Calculated properties

When the reaction O-H* + SiCl4 → O-SiCl3* + HCl (first ligand exchange) on OH-covered a-SiO<sub>2</sub> with 4.1 OH nm⁻² (A = 1.45 nm² per surface cell) is calculated with transition-state theory on rev-vdW-DF2//r²SCAN+rVV10 (remark: r2SCAN+rVV10 missed its lab check on barriers; one patch of a glass that a learned potential made), the log10 of the rate constant in s⁻¹ from the adsorbed state at 300 °C is 1.2 and the log10 of the rate constant in s⁻¹ from the adsorbed state at 400 °C is 2.7.